DFT results

AgH4YO4 [P2/m, #10] was studied in SevenNet-l3i5+D3(BJ) (machine-learned potential), where its volume equals 10.6 Å³/atom.